Calculations on copper hafnium sulfide (Cu2HfS3) [C2/m] with PET-OMAD-S (machine-learned potential) yield an E_form of -0.92 eV per atom.
With HSE06, we obtain for MgCd3Te3S [Cm] an average volume per atom of 32.1 Å3/atom.